Computed values

crystal; space group; system; method; remark; binding energy to the dislocation (positive = attractive) at a Fermi level 0.21 eV above the VBM [eV]; binding energy to the dislocation (positive = attractive) at a Fermi level 0.34 eV above the VBM [eV]
Si; Fd3̄m, no. 227; Bi substituting for Si at an undissociated 60° dislocation, Burgers vector 1/2⟨110⟩, line along ⟨110⟩, glide plane (111), core structure: glide set, with a 5/7 ring and its core atoms paired along the line, one defect per 15.4 Å of line; r2SCAN; this method missed its lab check; 0.80; 0.80